Computed values

NaBH4 (space group P42/nmc), Na vacancy | r2SCAN with HSE06 band edges (remark: further charges may be stable) | trap level E_t − E_v (1+/1-) 2.70 eV | trap depth E_c − E_t (1+/1-) 4.91 eV
β-silicon nitride, C_N-Ti_Si | hybrid DFT (HSE06) | trap level E_t − E_v (1+/0) 1.25 eV | trap depth E_c − E_t (1+/0) 4.53 eV | trap level E_t − E_v (0/1-) 1.62 eV | trap depth E_c − E_t (0/1-) 4.16 eV | trap level E_t − E_v (1-/2-) 4.83 eV | trap depth E_c − E_t (1-/2-) 0.95 eV
Cu₂AgPS₄ (space group Pmn2₁, no. 31), vanadium replacing Cu | r2SCAN with HSE06 band edges | trap level E_t − E_v (2-/3-) 2.31 eV | trap depth E_c − E_t (2-/3-) 0.11 eV
half-Heusler PtTiGe (space group F-43m, no. 216), C_Ge center | r2SCAN with HSE06 band edges (remark: further charges may be stable) | trap level E_t − E_v (0/4-) 1.23 eV | trap depth E_c − E_t (0/4-) 0.40 eV
alpha-magnesium bismuthide (space group P-3m1, no. 164), Te_Bi center | r2SCAN+rVV10 with HSE06 band edges | trap level E_t − E_v (1+/0) 0.24 eV | trap depth E_c − E_t (1+/0) 0.00 eV
Ca₄GeN₄ (space group P2₁/c, no. 14), N_Ge center | hybrid DFT (HSE06) | trap level E_t − E_v (1+/1-) 1.75 eV | trap depth E_c − E_t (1+/1-) 0.71 eV | trap level E_t − E_v (1-/2-) 2.33 eV | trap depth E_c − E_t (1-/2-) 0.12 eV
bixbyite indium oxide (space group Ia-3, no. 206), Fᵢ center | DFT (r2SCAN) (remark: F_i can rearrange into a lower defect) | trap level E_t − E_v (0/1-) 0.29 eV
BaMoO₆Se (space group P2₁/c, no. 14), vanadium replacing Mo | DD-RSH-CAM | trap level E_t − E_v (3+/1+) 2.32 eV | trap depth E_c − E_t (3+/1+) 3.49 eV | trap level E_t − E_v (1+/1-) 3.06 eV | trap depth E_c − E_t (1+/1-) 2.76 eV